Within vdW-DF3-opt2, cubic CdSn (space group #221) (in the unit cell of InSn) is found to have a density of states within about 0.2 eV of the Fermi level of 0.517 states/eV per atom and a mean Fermi velocity of 11.48 10⁵ m/s.

Within PBEsol+D3(BJ), orthorhombic Ba2MgCd3Ge4 (space group #21) (+1% (001) biaxial strain) (remark: doubtful) is found to have a density of states within about 0.2 eV of the Fermi level of 0.382 states/eV per atom.

Within r2SCAN meta-GGA, LuHfN (space group P-6m2) (on the lattice of ScHfN) is found to have a density of states within about 0.2 eV of the Fermi level of 0.312 states/eV per atom.

Within DFT (PBEsol), tetragonal MgNi2Al (space group #123) (+2.25% [110] uniaxial strain, lateral dimensions fixed) is found to have a density of states within about 0.2 eV of the Fermi level of 0.548 states/eV per atom, a mean Fermi velocity of 4.901 10⁵ m/s, an energy relative to the unstrained cell of 4.275 meV/atom and a uniaxial stress, positive in tension of 4.783 GPa.

Within DFT-LDA, tetragonal TiAgAl5 (space group #123) is found to have a density of states within about 0.2 eV of the Fermi level of 0.388 states/eV per atom.

Within DFT (PBEsol), cubic TiCu3 (space group #221) is found to have a density of states within about 0.2 eV of the Fermi level of 1.474 states/eV per atom, a mean Fermi velocity of 2.251 10⁵ m/s, a spin polarisation near the Fermi level of 23.79 %, a largest spin moment on one atom of 0.526 μB, a Drude plasma energy (mean over directions) of 4.758 eV and a resistivity times mean free path, ρλ (mean over directions) of 6.675 10⁻¹⁶ Ω m².

tetragonal In2SbTe (space group #123) was studied in MS2, where its density of states within about 0.2 eV of the Fermi level equals 0.362 states/eV per atom and its mean Fermi velocity equals 9.563 10⁵ m/s.

Within r2SCAN+rVV10, L12 Ni3Co (+1.6% (001) biaxial strain) (remark: doubtful: the cells may be in different spin or electronic states, so their differences needn't come from the stated change) is found to have a density of states within about 0.2 eV of the Fermi level of 1.114 states/eV per atom, a mean Fermi velocity of 2.779 10⁵ m/s, a spin polarisation near the Fermi level of -76.36 %, a largest spin moment on one atom of 2.042 μB, an energy relative to the unstrained cell of 0.554 meV/atom and a mean in-plane stress, positive in tension of 0.568 GPa. In experiments on unstrained Ni3Co (Fm-3m), the ordered moment is 1.9 μB (for Co, neutron diffraction).

Within optB86b-vdW, tetragonal Fe5Al4Si (space group #123) (+1.5% (110) biaxial strain) is found to have a density of states within about 0.2 eV of the Fermi level of 1.056 states/eV per atom, a spin polarisation near the Fermi level of -57.14 % and a largest spin moment on one atom of 0.762 μB.

tetragonal LaRu2GeP (space group #107) was studied in HSE06 hybrid DFT, where its density of states within about 0.2 eV of the Fermi level equals 0.332 states/eV per atom.

orthorhombic VNbSiGe (space group #25) (in the unit cell of TiNbSiGe) was studied in HSE03, where its density of states within about 0.2 eV of the Fermi level equals 0.519 states/eV per atom and its mean Fermi velocity equals 5.580 10⁵ m/s.

Within r2SCAN meta-GGA, tetragonal MgLu2Zn (space group #123) is found to have a density of states within about 0.2 eV of the Fermi level of 0.755 states/eV per atom, a mean Fermi velocity of 3.386 10⁵ m/s, a Drude plasma energy (mean over directions) of 4.005 eV, a Drude plasma energy (in the basal plane) of 3.855 eV, a Drude plasma energy (along c) of 4.288 eV and a resistivity times mean free path, ρλ (mean over directions) of 13.75 10⁻¹⁶ Ω m².

Within AM05, cubic CaAu2In (space group #225) is found to have a density of states within about 0.2 eV of the Fermi level of 0.382 states/eV per atom and a mean Fermi velocity of 9.674 10⁵ m/s.

Within DFT (PBEsol), tetragonal Ag2NiGeS4 (space group #82) is found to have a density of states within about 0.2 eV of the Fermi level of 0.661 states/eV per atom, a spin polarisation near the Fermi level of -17.86 % and a largest spin moment on one atom of 0.709 μB.

MgHg2SSe2 (space group Immm) (on the lattice of MgCd2SSe2) was studied in mTASK, where its density of states within about 0.2 eV of the Fermi level equals 0.226 states/eV per atom.

tetragonal ZrVGa (space group #139) (in the unit cell of ZrVSn) was studied in r2SCAN+SOC, where its density of states within about 0.2 eV of the Fermi level equals 1.123 states/eV per atom.

Cd3Zn2Sn (space group P4/mmm) was studied in optB86b-vdW (remark: doubtful), where its density of states within about 0.2 eV of the Fermi level equals 0.382 states/eV per atom.

hexagonal AuZn (space group #187) was studied in WC, where its density of states within about 0.2 eV of the Fermi level equals 0.383 states/eV per atom.

Within HSE12s+SOC, Ta4WMoCu2 (space group Amm2) is found to have a density of states within about 0.2 eV of the Fermi level of 0.616 states/eV per atom.

ZrMgSi (space group P-6m2) (on the lattice of ZrZnSi) was studied in DFT-LDA, where its density of states within about 0.2 eV of the Fermi level equals 0.170 states/eV per atom and its mean Fermi velocity equals 4.440 10⁵ m/s.

BaZnGe (space group P63/mmc) (+2.4% biaxial strain in the (0001) plane, other dimensions held) was studied in optB88-vdW, where its density of states within about 0.2 eV of the Fermi level equals 0.230 states/eV per atom.

tetragonal TiTa2Al2 (space group #127) was studied in HSE06 hybrid DFT, where its density of states within about 0.2 eV of the Fermi level equals 0.428 states/eV per atom.

tetragonal Zr2Al (space group #140) was studied in HSE06 hybrid DFT, where its density of states within about 0.2 eV of the Fermi level equals 0.823 states/eV per atom.

Within r2SCAN+SOC, trigonal SrMgPd2Zn2 (space group #164) is found to have a density of states within about 0.2 eV of the Fermi level of 0.404 states/eV per atom.